Calculated properties

rhombohedral BiRu2AlO6 (R3, No. 146), neutral missing Ru atom (v_Ru) (site 2 of 2), 40-atom cell by DFT (r2SCAN) -> mean outward shift of the defect site's first shell of neighbours 0.057 Å, largest shift of a host atom 0.576 Å
half-Heusler NiMnSb (F-43m), neutral Sb-on-Ni antisite, 24-atom cell by DFT (r2SCAN) -> mean outward shift of the defect site's first shell of neighbours 0.264 Å, largest shift of a host atom 0.319 Å
tetragonal Zr3PbO8 (I-42m, No. 121), neutral missing Zr atom (v_Zr) (4-fold site), 24-atom cell by hybrid DFT (HSE06) -> mean outward shift of the defect site's first shell of neighbours 0.071 Å, largest shift of a host atom 0.331 Å
rhombohedral In3N2P (R3, No. 146), neutral missing P atom (v_P) (site 1 of 2), 24-atom cell by DFT (r2SCAN) -> mean outward shift of the defect site's first shell of neighbours -0.263 Å, largest shift of a host atom 0.326 Å
hexagonal Hf5Sn4 (P6_3/mcm, No. 193), neutral missing Hf atom (v_Hf) (7-fold site), 36-atom cell by DFT (r2SCAN) -> mean outward shift of the defect site's first shell of neighbours -0.116 Å, largest shift of a host atom 0.241 Å
orthorhombic Ta6W5Ru (Immm, No. 71), neutral Ru-on-W antisite (Ru_W) (site 3 of 3), 24-atom cell by DFT (r2SCAN) -> mean outward shift of the defect site's first shell of neighbours -0.005 Å, largest shift of a host atom 0.015 Å
tetragonal TaPd2Cu (I4/mmm, No. 139), neutral Cu-on-Pd antisite (Cu_Pd), 32-atom cell by DFT (r2SCAN) -> mean outward shift of the defect site's first shell of neighbours -0.027 Å, largest shift of a host atom 0.056 Å
orthorhombic Cd2BiAsO6 (Cmc2_1, No. 36), neutral Bi-on-Cd antisite (Bi_Cd), 40-atom cell by DFT (r2SCAN) -> mean outward shift of the defect site's first shell of neighbours 0.026 Å, largest shift of a host atom 0.231 Å
orthorhombic Rb2PbTe2 (Ibam, No. 72), neutral missing Pb atom (v_Pb), 30-atom cell by DFT (r2SCAN) -> mean outward shift of the defect site's first shell of neighbours 0.117 Å, largest shift of a host atom 0.727 Å
tetragonal Ti3TaCoAl5 (P4mm, No. 99), neutral Co-on-Ti antisite (Co_Ti) (site 3 of 3), 40-atom cell by DFT (PBEsol) -> mean outward shift of the defect site's first shell of neighbours -0.047 Å, largest shift of a host atom 0.084 Å
tetragonal Sc2IrCo (P4/mmm, No. 123), neutral missing Sc atom (v_Sc), 32-atom cell by DFT (r2SCAN) -> mean outward shift of the defect site's first shell of neighbours 0.031 Å, largest shift of a host atom 0.106 Å
orthorhombic Pt2Ni3CuAl6 (Amm2, No. 38), neutral missing Al atom (v_Al) (next to 6 Al, 4 Ni and 4 Pt), 24-atom cell by DFT (r2SCAN) -> mean outward shift of the defect site's first shell of neighbours -0.010 Å, largest shift of a host atom 0.097 Å